Calculated properties

formula & symmetry & system & method & nearest-neighbour distance d$_{NN}$ of C (neighbour: Al), charge -1 [angstrom] & C off-site displacement, q = -1 [angstrom] \\
\hline
CuAu-ordered GaAlAs$_{2}$ & #115 & $\mathrm{C_{As}}$, ordered alloy & HSE & 2.01 & 0.03 \\